Crystal; Symmetry; Method; Spin-splitting energy ΔE (VB) [meV]; Spin-splitting parameter α of the valence band [eV Å]; SOC-induced conduction-band spin splitting [meV]; Conduction band spin splitting parameter αc [eV Å]
rhombohedral HfTl₂Te₃O₁₂; R3̄m, rhombohedral; r2SCAN + SOC; 0.00; 0.00; 0.00; 0.00
tetragonal PtK₂H₄; P4₂/mnm, tetragonal; r2SCAN + SOC; 0.00; 0.00; 0.00; 0.00